{"compound": "gas-phase ligand exchange Rh(acac)(cod) + Al(CH3)3 → Rh(CH3)(cod) + Al(acac)(CH3)2", "system": "acac: acetylacetonate, cod: 1,5-cyclooctadiene", "method": "transition-state theory with Eckart tunneling on PW6B95-D3(BJ)//ωB97X-D3(BJ)", "remark": "not checked against measurements; in ωB97M-V at 300 °C it's limited by collisions, so only an upper bound; one step's saddle wasn't found in DFT; overstated, as the saddle lies below the reactants", "log₁₀ of the rate coefficient in cm³ molecule⁻¹ s⁻¹ at 100 °C in the high-pressure limit": -9.5, "log₁₀ of the rate coefficient in cm³ molecule⁻¹ s⁻¹ at 200 °C in the high-pressure limit": -9.5, "log₁₀ of the rate coefficient in cm³ molecule⁻¹ s⁻¹ at 300 °C in the high-pressure limit": -9.5, "log₁₀ of the rate coefficient in cm³ molecule⁻¹ s⁻¹ at 400 °C in the high-pressure limit": -9.9}
{"compound": "gas-phase reaction Si(CH3)3(OCH3) + C6H5OH → Si(CH3)3(OC6H5) + CH3OH", "system": "second reactant: a molecular model of a phenolic hydroxyl; surface modeled: an oxidised carbon mask, or a resist", "method": "transition-state theory with Eckart tunneling on ωB97M-V//ωB97X-D3(BJ)", "remark": "not checked against measurements", "log₁₀ of the rate coefficient in cm³ molecule⁻¹ s⁻¹ at 100 °C in the high-pressure limit": -32.1, "log₁₀ of the rate coefficient in cm³ molecule⁻¹ s⁻¹ at 200 °C in the high-pressure limit": -28.8, "log₁₀ of the rate coefficient in cm³ molecule⁻¹ s⁻¹ at 300 °C in the high-pressure limit": -26.6, "log₁₀ of the rate coefficient in cm³ molecule⁻¹ s⁻¹ at 400 °C in the high-pressure limit": -25.1}
{"compound": "the gas-phase reaction HfCpCl3 + Si(OH)(OSiH3)3 → Hf(OSi(OSiH3)3)CpCl2 + HCl", "system": "second reactant: a molecular model of a lone silanol; surface modeled: silica", "method": "transition-state theory with Eckart tunneling on r2SCAN-D4//ωB97X-D3(BJ)", "remark": "not checked against measurements; overstated, as the saddle lies below the reactants", "log₁₀ of the rate coefficient in cm³ molecule⁻¹ s⁻¹ at 100 °C in the high-pressure limit": -17.1, "log₁₀ of the rate coefficient in cm³ molecule⁻¹ s⁻¹ at 200 °C in the high-pressure limit": -17.2, "log₁₀ of the rate coefficient in cm³ molecule⁻¹ s⁻¹ at 300 °C in the high-pressure limit": -17.3, "log₁₀ of the rate coefficient in cm³ molecule⁻¹ s⁻¹ at 400 °C in the high-pressure limit": -17.3}
{"compound": "gas-phase reaction Hf(CH3O)3Cp + SiH3NHSiH3 → Hf(N(SiH3)2)(CH3O)3 + CpH", "system": "second reactant: a molecular model of an imide bridge; surface modeled: silicon nitride", "method": "transition-state theory with Eckart tunneling on PW6B95-D3(BJ)//ωB97X-D3(BJ)", "remark": "not checked against measurements", "log₁₀ of the rate coefficient in cm³ molecule⁻¹ s⁻¹ at 100 °C in the high-pressure limit": -30.4, "log₁₀ of the rate coefficient in cm³ molecule⁻¹ s⁻¹ at 200 °C in the high-pressure limit": -27.6, "log₁₀ of the rate coefficient in cm³ molecule⁻¹ s⁻¹ at 300 °C in the high-pressure limit": -25.6, "log₁₀ of the rate coefficient in cm³ molecule⁻¹ s⁻¹ at 400 °C in the high-pressure limit": -24.2}
{"compound": "the gas-phase abstraction SiCl(CH3)3 + H → SiCl(CH2)(CH3)2 + H2", "method": "transition-state theory with Eckart tunneling on PBE0-D3(BJ)//ωB97X-D3(BJ)", "log₁₀ of the rate coefficient in cm³ molecule⁻¹ s⁻¹ at 100 °C in the high-pressure limit": -14.0, "log₁₀ of the rate coefficient in cm³ molecule⁻¹ s⁻¹ at 200 °C in the high-pressure limit": -13.3, "log₁₀ of the rate coefficient in cm³ molecule⁻¹ s⁻¹ at 300 °C in the high-pressure limit": -12.8, "log₁₀ of the rate coefficient in cm³ molecule⁻¹ s⁻¹ at 400 °C in the high-pressure limit": -12.4}
{"compound": "the gas-phase insertion SnCl4 + SiCl2 → Sn(SiCl3)Cl3", "method": "transition-state theory with Eckart tunneling on PBE0-D3(BJ)//ωB97X-D3(BJ)", "remark": "the same calculation in ωB97M-V missed its lab check on rates; overstated, as the saddle lies below the reactants; may be far slower at low pressure", "log₁₀ of the rate coefficient in cm³ molecule⁻¹ s⁻¹ at 100 °C in the high-pressure limit": -12.1, "log₁₀ of the rate coefficient in cm³ molecule⁻¹ s⁻¹ at 200 °C in the high-pressure limit": -12.6, "log₁₀ of the rate coefficient in cm³ molecule⁻¹ s⁻¹ at 300 °C in the high-pressure limit": -13.0, "log₁₀ of the rate coefficient in cm³ molecule⁻¹ s⁻¹ at 400 °C in the high-pressure limit": -13.2}
{"compound": "the gas-phase reaction Hf(MeCp)2(CH3)2 + B(OH)(OSiH3)2 → Hf(OB(OSiH3)2)(MeCp)2(CH3) + CH4", "system": "second reactant: a molecular model of boron's hydroxyl; surface modeled: silica", "method": "transition-state theory with Eckart tunneling on r2SCAN-D4//ωB97X-D3(BJ)", "remark": "not checked against measurements", "log₁₀ of the rate coefficient in cm³ molecule⁻¹ s⁻¹ at 100 °C in the high-pressure limit": -19.9, "log₁₀ of the rate coefficient in cm³ molecule⁻¹ s⁻¹ at 200 °C in the high-pressure limit": -19.4, "log₁₀ of the rate coefficient in cm³ molecule⁻¹ s⁻¹ at 300 °C in the high-pressure limit": -19.1, "log₁₀ of the rate coefficient in cm³ molecule⁻¹ s⁻¹ at 400 °C in the high-pressure limit": -18.9}
{"compound": "abstraction reaction WOCl4 + H → WOCl3 + HCl in the gas phase", "method": "transition-state theory with Eckart tunneling on PW6B95-D3(BJ)//ωB97X-D3(BJ)", "remark": "not checked against measurements; strong spin-orbit coupling is left out", "log₁₀ of the rate coefficient in cm³ molecule⁻¹ s⁻¹ at 100 °C in the high-pressure limit": -10.4, "log₁₀ of the rate coefficient in cm³ molecule⁻¹ s⁻¹ at 200 °C in the high-pressure limit": -10.3, "log₁₀ of the rate coefficient in cm³ molecule⁻¹ s⁻¹ at 300 °C in the high-pressure limit": -10.2, "log₁₀ of the rate coefficient in cm³ molecule⁻¹ s⁻¹ at 400 °C in the high-pressure limit": -10.1}